- UAsTe (space group P4/nmm), (001) biaxial strain, ε = +1.5%: HISS calculated band gap E_g 0.00 eV [experimental value: unstrained UAsTe (UGeTe type, I4/mmm): band gap 0 eV (metallic, no gap)]
- Cd4Sb2Se (space group I4/mmm), on the lattice of Cd4Sb2S: HSEsol+SOC calculated band gap E_g 0.00 eV
- In₂Al₂BP₅ (space group Cm), (010) biaxial strain, ε = -1.2%: hybrid DFT (HSE06) calculated band gap E_g 1.41 eV
- W₂MoCo₂Ni₇ (space group C2/m), (010) biaxial strain, ε = -4.5%: HSE12s calculated band gap E_g 0.00 eV
- Zr2Nb2Cr6CoNi (space group P2/m): DFT (PBEsol) calculated band gap E_g 0.00 eV
- Al2TeS4 (space group C2/m): BEEF-vdW calculated band gap E_g 1.69 eV
- Li₂RaTiSe₄ (space group I4̄2m): sX-LDA calculated band gap E_g 2.49 eV
- Nb₆Au₇ (space group R3̄m): hybrid DFT (HSE06) calculated band gap E_g 0.00 eV
- CrRh₆Ru (space group P4/mmm): DFT (PBEsol) calculated band gap E_g 0.00 eV
- Zr₂FeIr₂CoAl₂ (space group P4̄m2), +1% [001] uniaxial strain: DFT (PBEsol) calculated band gap E_g 0.00 eV
- Pb₂ScBiO₆ (space group Fm3̄m), lattice parameters set to Ba₂ScBiO₆ values: AK13 calculated band gap E_g 2.30 eV
- RuCu₃Al₅ (space group I4̄m2), -2.4% [100] uniaxial strain: DFT (LDA) calculated band gap E_g 0.00 eV
- CoPt₅ (space group P4/mmm): OFR2 calculated band gap E_g 0.00 eV
- Zr₂Ta₃Cr (space group R3̄m), -1.2% [11̄00] uniaxial strain: hybrid DFT (HSE06) calculated band gap E_g 0.00 eV
- ordered Hf₀.₅Zr₀.₅WC₂ (space group P2/m): optB88-vdW calculated band gap E_g 0.00 eV
- WVS₄ (space group Cm): DFT (LDA) calculated band gap E_g 0.00 eV
- Ti₂InN (space group R3m): MS2 calculated band gap E_g 0.00 eV [experimental value: Ti2InN (Cr2AlC type, P63/mmc): band gap 0 eV (a metal, no gap)]
- WAlO4 (space group C2/m): GLLB-SC calculated band gap E_g 2.03 eV
- Ni₂Pd₄Cu₃In₃ (space group P3m1): WC calculated band gap E_g 0.00 eV
- UAu₂ (space group Cmcm): PBEsol+SOC calculated band gap E_g 0.00 eV
- Li3AuI4 (space group Amm2): hybrid DFT (HSE06) calculated band gap E_g 2.71 eV
- SrS3 (space group Aea2), -2.4% biaxial strain in the (001) plane: hybrid DFT (HSE06) calculated band gap E_g 2.25 eV
- Mg5Zn3S8 (space group Pm): PBEsol+D3 calculated band gap E_g 2.59 eV
- BaAu₂SiSe₄ (space group I222): BLYP calculated band gap E_g 1.01 eV